Simulation summary

Within PBE0-D4//rev-vdW-DF2, solid Tl(C12H28NP2S2) (C12H28NP2S2 has SMILES CC(C)P(=S)(N=P([S-])(C(C)C)C(C)C)C(C)C) (molecular crystal, space group P-1, 2 formula units per primitive cell) (remark: the same calculation in rev-vdW-DF2 missed its lab check on differences between like compounds) is found to have a static-lattice sublimation energy of 140.8 kJ mol⁻¹, an enthalpy of sublimation at 298 K of 137.4 kJ mol⁻¹ and a D4 London dispersion contribution to the sublimation energy (no vibrations) of 143.3 kJ mol⁻¹.
Within PBEsol on r²SCAN geometries, Os_i migration in CoSi2 (cobalt silicide) (space group Fm-3m, cubic) (remark: not checked against measurements) is found to have a barrier to long-range 3D migration of 2.75 eV and a highest saddle-point energy along the Os diffusion path relative to bulk Os of 3.05 eV.
Within rev-vdW-DF2, the band of the O-H stretch of weakly hydrogen-bonded OH bonded to Si (one mode per cell) at the reacting site before the step O-SiMe3* + GaMe3 → O-GaMe2* + SiMe4 (earlier: SiMe3(NMe2) binds at O-H and loses NMe2 as HNMe2) on α-cristobalite SiO2(101) with 4.9 single silanols per nm² (1.6 nm² cell) is found to have a bond length averaged over the stretching bonds of 0.976 Å.
Cl on O's site next to Mg on Zr's site in monoclinic ZrO2 (space group P21/c) (charge 0, spin 1/2, on the O site with 3 Zr at a mean 2.09 Å, about C1 symmetry, nucleus: Cl with 1 Mg at 2.34 Å, 3 Zr at 2.49 to 3.26 Å and 1 O at 2.50 Å, part of the defect, 2.5 Å from the atom with the most spin) was studied in DFT-HSE06 (remark: this charge is never the stable one), where its eQV_zz/h for ³⁵Cl equals -16.3 MHz, its η equals 0.83, its local spin population from Voronoi analysis equals 0.104 electrons, its s contribution to the site's PAW-sphere spin magnetisation equals 0.007 electrons, its p-orbital spin population in the atom's PAW sphere equals 0.083 electrons and its integrated d spin density inside the atomic PAW sphere equals 0.003 electrons.
gaseous CH3CO (name: acetyl radical) was studied in G0W0@ωB97X-D3(BJ)//ωB97X-D3(BJ) (remark: not checked against measurements), where its ionization energy of occupied level 1, counted from the highest, degenerate levels grouped equals 8.6 eV, its ionization energy of occupied level 2, counted from the highest, degenerate levels grouped equals 13.1 eV, its ionization energy of occupied level 3, counted from the highest, degenerate levels grouped equals 14.2 eV, its ionization energy of occupied level 4, counted from the highest, degenerate levels grouped equals 15.7 eV, its ionization energy of occupied level 5, counted from the highest, degenerate levels grouped equals 16.1 eV and its ionization energy of occupied level 6, counted from the highest, degenerate levels grouped equals 16.3 eV.
A W atom (in F5W; bonded to 5 F, and to 2 O of the surface) of reacted WF6 (split into F5W (on Ga and O) and F (on Ga)) on bare β-Ga2O3(010) (coverage 0.73 per nm²) was studied in HSE06 ΔSCF on r²SCAN+rVV10 geometries (remark: its lab check passed, but had no case like this; the surface is metastable, as it has a lower form; its calibration, in a metal, may not carry over; other products may be lower; less sure, as electrons probably drifted into a level that the hole pulls down; functionals disagree widely; less sure for a transition metal in a compound), where its EB(W 4f7/2) (adsorbate-free surface E_vac = 0, calibrated to one experimental line) equals 43.40 eV.
A Ga atom (bonded to 5 O at 1.85 to 2.31 Å) in amorphous multicomponent oxide with In, Ga and Zn cations in a mole ratio of 3:1:1 (defect-free, quenched sample 6) was studied in HSE06 on r²SCAN geometries (remark: such values missed their lab check; a learned potential made the glass), where its ⁷¹Ga NMR quadrupolar coupling parameter C_Q equals -22.0 MHz.
Ni_i in theta-Al2O3 (in the lowest form on its migration path) was studied in DFT-PBEsol (remark: a rival form or path lies close; the supercell may bias an open shell's anisotropy; not checked against measurements), where its algebraically smallest eigenvalue of Pij, the elastic dipole tensor, in the +2 charge state with EF at the valence-band edge (positive if the crystal expands) equals 1.7 eV, its second-largest principal value of the elastic dipole tensor Pij at q = +2 with the Fermi level at the valence band edge (positive sign for expansion) equals 14.2 eV and its highest elastic dipole principal value for the defect with charge +2, Fermi level at the top of the valence band (expansion positive) equals 26.5 eV.
Within HSE06 (relaxed in HSE06), an O vacancy filled by one H in amorphous In-Al-Zn oxide, In:Al:Zn atomic ratio 3:1:2 (mean over sites) (remark: a learned potential made the glass; not checked against measurements; the RPA puts such levels lower in energy; some of its traps are shallow in r2SCAN, and may ionise in a larger cell; at some sites another trap is over 1 eV lower) is found to have a (-1/+1) CTL below the CBM of -0.58 eV and a CTL (+1/-1) depth from the CBM, including any downhill hop at each charge of -0.76 eV.
S on O's site next to Sn on Hf's site in monoclinic HfO2 (space group P21/c) (charge 0, on the O site with 3 Hf at 2.04 to 2.14 Å) was studied in DFT-r2SCAN, where its average Bader charge of 2 O atoms 3.8 Å from the defect center equals -1.29 e, its Bader charge on a single O atom at 4.8 Å from the defect centre equals -1.29 e, its Bader charge on a single O atom at 4.9 Å from the defect centre equals -1.35 e, its Bader charge on a single O atom at 5.0 Å from the defect centre equals -1.30 e and its Bader charge on a single O atom at 5.3 Å from the defect centre equals -1.34 e.
4H-SiC(000-1), with one H on each top C atom, after adsorbing 4.1 HF per nm² (0.98 nm² cell) was studied in r²SCAN+rVV10 (remark: a rebuilt layer, which a real surface needn't reach; on the hexagonally stacked one of this polytype's two terraces), where its ⟨q_Bader⟩, added H, CN_C = 1 equals -0.02 e and its average H–C distance for added H with 1 bonded C neighbours equals 1.084 Å.
Si on Ga's site with added H near the interface of Si3N4 on the polar faces of GaN (0.8 Å into the GaN from interface 1, the Ga face, (0001), of GaN against Si3N4) was studied in DFT-r2SCAN (remark: one site in one model; its depth differs with its charge; not checked against measurements), where its energy gain upon attaching an isolated hydrogen atom with the electron chemical potential at the VBM of GaN equals 4.22 eV and its H binding energy Eb (free-atom reference, positive if bound, EF at GaN midgap) equals 3.04 eV.
Within optB88-vdW//rev-vdW-DF2, the reaction Ni(dmap)2* + H* → Ni(dmap)* + Hdmap* on Ni/Si-terminated NiSi(111) precovered with 2.6 H per nm² (1.54 nm² cell, Hdmap: 1-dimethylamino-2-propanol, dmap: 1-dimethylamino-2-propoxide) (remark: the same calculation in rev-vdW-DF2 missed its lab check on clean surfaces' barriers; the barrier may be far too high, as the path may not begin at the reactant's lowest pose; the clean surface's value is doubtful; the barrier may be too low, as DFT didn't follow the whole path; the clean surface was searched harder than the layer; the clean surface's cell may differ in width) is found to have a transition-state energy relative to that on the clean surface, both referenced to the gas phase of 0.33 eV.
Within PW6B95-D3(BJ)//ωB97X-D3(BJ), the gas-phase oxidative addition NbCp(CO)3 + CH3CH2I → Nb(C2H5)CpI(CO)3 (remark: the same calculation in ωB97M-V missed its lab check on activation energies; backside and radical paths weren't searched) is found to have an enthalpy of activation at 298 K (singlet pathway, from separated reactants) of 2.8 kJ mol⁻¹.
the reaction of the silicon oxynitride model cluster Si(OSiH3)2(NH2)-NHSiH3 with aqueous H2PO4⁻ to break the Si–N bond (3 further explicit waters, etchant at 1 mol/L, an alternative to the lowest path found, associative path) was studied in LC-ωPBE-D3(BJ)/SMD//B3LYP-D4 (remark: this method missed its lab check; ωB97M-V's Si-N barriers are far below those from measured etch rates), where its ΔG‡(25 °C, largest rise from reactants or any earlier minimum) equals 41.4 kJ mol⁻¹.
An O atom (bonded to 4 In; 2.56 Å from the defect) at an O vacancy holding one H (charge -1; as H on metal; the missing O was bonded to 3 In and 1 Zn; nearest metals In at 1.6 Å, In at 2.0 Å, Zn at 2.1 Å, In at 2.7 Å and In at 3.4 Å) in amorphous multicomponent oxide with In, Ga and Zn cations in a mole ratio of 5:1:3 was studied in HSE06 on r²SCAN geometries (remark: such values missed their lab check; a learned potential made the glass; it may ionize in a larger cell; metals trap two of the electrons, and in HSE06 such forms are almost never as stable as charge +1), where its ¹⁷O quadrupole coupling constant (C_Q) equals -0.65 MHz.